Calculated properties

[ωB97M-V//r²SCAN+rVV10] SnF4 (bulk) [I4/mmm], etch reaction SnF4(s) + THF(g) → SnF4(THF)(g) (remark: only r2SCAN+rVV10 has a lab check's verdict): overall reaction energy per atom removed = 0.84 eV
[r²SCAN+rVV10//rev-vdW-DF2] Zr(CH3O)(MeCp)2 adsorbed on Al-terminated D023-ZrAl3(110) (remark: the same calculation in rev-vdW-DF2 missed its lab check; some starts fell apart, so it may be short-lived): formation energy (against Zr(s), CH4(g), H2O(g) and H2(g)) = 10.29 eV
[LAK on r²SCAN geometries] GaP (F-43m) with Se on 1.56% of the P sites (3.9×10²⁰ cm⁻³), periodic array of neutral dopants, at the undoped r2SCAN lattice, no spin-orbit coupling (remark: not checked against measurements): band velocity relative to the undoped band's (corrected for the array's band folding, at the Fermi surface) = 1, spectral weight kept by the unfolded band (at the Fermi surface) = 87 %, share of the band on Se (at the Fermi surface) = 2.6 %, share of the band on the replaced atom before doping (at the Fermi surface) = 0.6 %
[PBEsol on HSE06 geometries] diamond cubic Si [Fd-3m], S on Si's site next to Se on Si's site, charge +1, spin 1/2, about C3v symmetry, nucleus: Si with 3 Si at 2.33 to 2.35 Å and 1 Se at 2.41 Å, 4.77 Å from the atom with the most spin, mean of 3 alike (remark: probably depends on the cell's size; sensitive to the k-mesh; the isotropic part lacks core polarization): isotropic ²⁹Si hyperfine coupling a = -9.12 MHz, axial ²⁹Si hyperfine coupling b (A∥ = a + 2b) = -4.06 MHz
[DFT-r2SCAN] hydrogen interstitial (H_i) in amorphous In-Si oxide with In:Si = 5:1, mean over O sites bonded to 4 In (remark: a learned potential made the glass; not checked against measurements): energy relative to the average O site (charge +1) = 0.01 eV
[r²SCAN on HSE06 geometries] monoclinic zirconia, substitutional palladium impurity at the zirconium site, charge +2, spin 1, about C1 symmetry, nucleus: Pd with 6 O at 1.94 to 2.10 Å, part of the defect, 1.99 Å from the atom with the most spin (remark: a lower, rearranged state exists): net spin on the atom (in its Voronoi cell) = 0.118 electrons
[ωB97M-V/C-PCM//B3LYP-D4] aqueous cleavage of the Hf-O bond of Hf(OH)3-OY(OH)2(H2O) (a cluster model of doped or mixed HfO2) by acid hydrolysis with H3O⁺, 3 further explicit waters, etchant at 1 mol/L, hydrolysis (remark: this method missed its lab check; the metal has fewer neighbors than in many solids, so may react far more easily than its film; the metal may hold too few waters; ωB97M-V's barriers on metals are below measured ones; forms with a further bridge, which can be much lower, were left out): Gibbs energy barrier at 25 °C (largest rise from the reactants or any minimum reached first) = 48.1 kJ/mol, log10 of the Eyring rate per bond in s⁻¹ (25 °C, 1 mol/L of etchant) = 4.4
[LAK ΔSCF on r²SCAN geometries] amorphous Ga-Zn oxide (Ga:Zn = 5:1), Ga atom (neighbours O at 1.82, 1.85, 1.87 and 1.89 Å; nearest metal Ga at 2.90 Å), defect-free, quenched sample 3 (remark: not checked against measurements; a learned potential made the glass): core-level Ga 2p binding-energy shift (relative to its element's mean in the defect-free film) = 0.41 eV
[r²SCAN with HSE06 band edges] MgZnO2 [Pmc21], Sb on Zn's site, an ordered alloy, with the pure elements as reservoirs (remark: not checked against measurements): formation energy with Fermi level in mid gap = 2.00 eV, most stable charge with Fermi level in mid gap = 1 e
[DFT-HSE06] C on Si's site with added H near the interface of HfO2 on Si(001), 3.2 Å into the Si from interface 1, the upper (001) face of Si against HfO2 (remark: one site in one model; not checked against measurements): binding energy (positive if bound) relative to interstitial H 7.9 Å into the Si (Fermi level at the CBM of Si) = 1.38 eV
[G0W0@ωB97X-D3(BJ)//ωB97X-D3(BJ)] gaseous YPhCl2, name: dichloro(phenyl)yttrium (remark: not checked against measurements): binding energy of occupied level 19 (counted from the highest, with levels of like energy grouped) = 26.6 eV, binding energy of occupied level 20 (counted from the highest, with levels of like energy grouped) = 33.2 eV
[LAK ΔSCF on r²SCAN geometries] amorphous In-Ga-Zn oxide (In:Ga:Zn = 1:1:4), In atom (with a share of the trapped electrons; neighbours O at 2.06, 2.09 and 2.13 Å; nearest metal Zn at 2.72 Å; 1.82 Å from the defect) at an O vacancy holding one H (charge -1; as H on metal; the missing O was bonded to 1 In and 2 Zn; nearest metals Zn at 1.6 Å, Zn at 1.8 Å, In at 1.8 Å, Zn at 2.8 Å and In at 2.9 Å) (remark: not checked against measurements; a learned potential made the glass; metals trap two of the electrons, and in HSE06 such forms are almost never as stable as charge +1; without the cell's charged background, about 0.2 eV higher per unit of positive charge): core-level In 3d binding-energy shift (relative to its element's mean in the defect-free film) = -0.62 eV
[PBEsol + defect scattering theory] Al3Nb [I4/mmm], interstitial N next to a vacancy of Al, vacancy on the 2b Al site, D022 structure (remark: not checked against measurements; only the initial slope, as a whole at.% may add far less; may not be converged with the cell's size): residual resistivity in the dilute limit (averaged over directions) = 45.1 μΩ cm per at.%
[PBEsol ΔSCF on r²SCAN+rVV10 geometries] hydroxylated α-Al2O3(0001), with 15.3 bridging OH per nm², F atom (bonded to P; accepting 2 H bonds from O; one of 4 alike) of intact adsorbed PF5, coverage 0.73 per nm² (remark: not checked against measurements; at best metastable, as a reacted form is lower; a bond of the surface opens): core-level F 1s binding-energy shift (relative to F bonded to P in gaseous PF5, a mean over 5 such atoms) = -3.92 eV
[DD-PBE0 on HSE06 geometries] baddeleyite-type hafnium oxide, complex of a substitutional lanthanum impurity at the hafnium site and a substitutional fluorine impurity at the oxygen site, charge -1, spin 1/2, on the O site with 3 Hf at a mean 2.08 Å, about C1 symmetry, nucleus: Hf with 7 O at 2.07 to 2.25 Å, 3.17 Å from the atom with the most spin (remark: this charge is never the stable one): net spin on the atom (in its Voronoi cell) = 0.175 electrons
[PBE0-D3(BJ)//ωB97X-D3(BJ)] vapor-phase conversion of Mo(CH2CHCHCH2)2 into MoH2(CH2CHCHCH2)2 via H2 oxidative addition (remark: the same calculation in ωB97M-V missed its lab check on activation energies; a lower saddle may exist): transition-state enthalpy at 298 K (relative to the separated reactants, triplet path, step 1 of 2) = -2.1 kJ/mol
[r²SCAN-D4//ωB97X-D3(BJ)] gas-phase dissociative electron attachment e⁻ + CrCp(CO)2(NO) → CrCp(CO)2 + NO⁻ (remark: not checked against measurements; the double hybrid and the other functionals disagree): thermochemical threshold energy at 0 K = 2.97 eV
[HSE06 on r²SCAN geometries] amorphous In-Ga oxide (In:Ga = 2:1), O atom (bonded to 4 In; 3.65 Å from the defect) at an O vacancy (charge 0; the missing O was bonded to 2 In and 2 Ga; nearest metals Ga at 1.6 Å, In at 2.1 Å, Ga at 2.2 Å, In at 2.4 Å and Ga at 3.4 Å) (remark: such values missed their lab check; a learned potential made the glass; the structure isn't a minimum in HSE06; the sign means little, as η is near 1): quadrupole coupling C_Q of ¹⁷O = -2.52 MHz
[LAK on r²SCAN geometries] amorphous oxide with a metal composition of In:Ga:Zn = 1:3:2, O atom (bonded to 2 Ga and 1 Zn; 2.76 Å from the defect) (the higher in coupling of 2 such) at an O vacancy (charge 0; the missing O was bonded to 1 In and 2 Ga; nearest metals Ga at 1.6 Å, Ga at 1.8 Å, In at 2.5 Å, Ga at 3.0 Å and Zn at 3.2 Å) (remark: such values missed their lab check; a learned potential made the glass): quadrupole coupling C_Q of ¹⁷O = 5.09 MHz
[DFT-HSE06] quartz (silica) [No. 154], complex of a substitutional hafnium impurity at the silicon site and a substitutional hafnium impurity at the silicon site, in its lowest form at each charge (remark: the pair may not be bound; not checked against measurements): relaxation volume (charge 0) = 43.1 Å³, slope of the formation energy with tensile biaxial strain in the (001) plane (charge 0) = -169 meV/%, slope of the formation energy with tensile strain under uniaxial stress along [100] (charge 0, minimum over orientations) = -119 meV/%, slope of the formation energy with tensile strain under uniaxial stress along [100] (charge 0, maximum over orientations) = -58 meV/%
[PBEsol on HSE06 geometries] monoclinic gallium oxide, complex of a substitutional sulfur impurity at the oxygen site and a substitutional beryllium impurity at the gallium site, charge 0, spin 1/2, on the Ga site with 4 O at a mean 1.84 Å and the O site with 3 Ga at a mean 1.91 Å, about Cs symmetry (remark: this charge is never the stable one): net spin on all the Be atoms = 0.01 electrons, net spin on all the Ga atoms = 0.01 electrons, net spin on all the O atoms = 0.38 electrons, net spin on all the S atoms = 0.60 electrons
[a mean-field microkinetic model on r²SCAN+rVV10//rev-vdW-DF2 (worse than guessing on published processes)] thermal ALD of CuAl2 on Al-terminated θ-CuAl2(001) from Cu(hfac)2, then Al(N(CH3)2)3, then H2, doses: 10 Pa for 2 s then 100 Pa for 10 s then 100 Pa for 10 s, with 5 s purges, hfac: hexafluoroacetylacetonate (remark: this model missed its lab check; the precursor already loosens a ligand as it lands; the model has no sink for the precursor's carbon, so any that stays limits growth; saturation is unsure, as dense layers rebuild the surface; no growth of CuAl2, with solid C favoured; that may be false, as this functional puts deposition too far uphill; not yet steady): net Al growth per cycle (400 °C) = -0.0064 atoms/nm², net Cu growth per cycle (400 °C) = 0.00 atoms/nm²
[RPBE//rev-vdW-DF2] SiH2Cl2* → SiH2Cl* + Cl* on Ni/Si-terminated NiSi(111) with 1.7 preadsorbed CH2CHCH2 per nm², 1.16 nm² cell (remark: the saddle is mainly another motion than the bond's breaking; the reactant is unbound in this method, so this means little): activation barrier from the adsorbed reactant = 0.38 eV
[rev-vdW-DF2] Al(CH3)2 adsorbed on the CH3-precovered (5.3 nm⁻²), Al/Ni-terminated NiAl(110) surface, 0.94 nm² cell: net Bader charge on the adsorbate = 0.45 e, work function change on adsorption = 0.13 eV, highest harmonic wavenumber of the adsorbate = 2992 cm-1
[DFT-r2SCAN] amorphous oxide with a metal composition of In:Ga:Zn = 2:1:3, H atom (neighbours In at 1.74 Å (which has 5 O); nearest O at 2.46 and 2.51 Å) at an O vacancy holding one H (charge -1; as H on metal; the missing O was bonded to 1 In, 1 Ga and 1 Zn; nearest metals Zn at 1.7 Å, Ga at 1.7 Å, In at 2.3 Å, In at 2.8 Å and Zn at 3.2 Å) (remark: such values missed their lab check, which had only other elements; a learned potential made the glass; it may ionize in a larger cell; metals trap two of the electrons, and in HSE06 such forms are almost never as stable as charge +1): quadrupole coupling C_Q of ²H = 0.062 MHz, field-gradient asymmetry η = 0.07
[DFT-r2SCAN] amorphous InGaZnO4 quenched at 270 K/ps, O atom (bonded to 2 In and 1 Zn; 2.84 Å from the defect) at an O vacancy with one H 2.1 Å away (charge -1; as H on metal; the missing O was bonded to 1 Ga and 3 Zn; the metals nearest to the vacant site are Ga at 1.7 Å, Zn at 1.8 Å, Zn at 2.0 Å, Zn at 2.6 Å and Zn at 2.7 Å) (remark: such values missed their lab check; a learned potential made the glass; it may ionize in a larger cell; metals trap two of the electrons, and in HSE06 such forms are almost never as stable as charge +1; includes a lasting rearrangement of the glass): quadrupole coupling C_Q of ¹⁷O = 3.58 MHz, field-gradient asymmetry η = 0.72
[DFT-r2SCAN] TaB2 (tantalum diboride) [No. 191], titanium interstitial (remark: not checked against measurements; the ideal crystal is unstable in this method; it pushes an atom of B off its site): solution energy (against bulk Ti) = 9.26 eV
[optB86b-vdW] monolayer boron phosphide on a polar monolayer of α-In2Se3-type Ga2Se3, 2×2 on √3×√3 cells, rotated by 30°, the polar layer strained to fit, the polar layer's dipole away from boron phosphide, which lies on its sixfold side (remark: not checked against measurements): valence band maximum relative to the vacuum above = -5.339 eV, conduction band minimum relative to the vacuum above = -4.686 eV
[DFT-HSE06] V_O with added N near the a-SiO2/a-InGaZnO4 interface (model 2), 2.3 Å into the amorphous InGaZnO4 from interface 1 (remark: one site in one model; the defect moves or rebonds away from this site): net spin moment (charge state +5) = 0.00 μB, length of the N atom's shortest bond, to O (charge state +5) = 1.226 Å, intrinsic atomic orbital (IAO) charge of the N atom (charge state +5) = 0.35 e
[RPBE//rev-vdW-DF2] reaction Hf(N(CH3)2)Cp(NH)* + H* → HfCp(NH)* + HN(CH3)2* on Hf/N-terminated HfN(100) (remark: this method puts whole depositions too far uphill): reaction energy (each species adsorbed separately) = 1.11 eV
[ωB97M-V/C-PCM//B3LYP-D4] Ge-O hydrolysis step in acidic wet etching of GeO2 (modeled by the Ge(OH)3-OGe(OH)3 cluster) with aqueous H3O⁺, no further explicit waters, etchant at 1 mol/L, associative path (remark: this method missed its lab check; with so few waters the separated reactants lie too high, so the etchant seems too reactive): Gibbs energy of the reactant complex relative to the separated reactants (25 °C) = -22.1 kJ/mol, Gibbs energy of the first transition state relative to the separated reactants (Ge-O forms and H transfer, 25 °C) = 25.4 kJ/mol, Gibbs energy of the intermediate relative to the separated reactants (adduct, 25 °C) = -16.9 kJ/mol, Gibbs energy of the second transition state relative to the separated reactants (Ge-O breaks, 25 °C) = 19.5 kJ/mol, Gibbs energy of the product complex relative to the separated reactants (25 °C) = 15.0 kJ/mol
[RPBE on rescaled rev-vdW-DF2 geometries] Pd_Si in TaSi2(10-12) (Si-terminated, top-plane site) (remark: the same calculation in rev-vdW-DF2 missed its lab check on pure metals): substitution energy (Pd taken from solid Pd, Si returned to solid Si) = 0.82 eV, segregation energy (from the like site 4.2 Å deep, negative if this site is favored) = -0.37 eV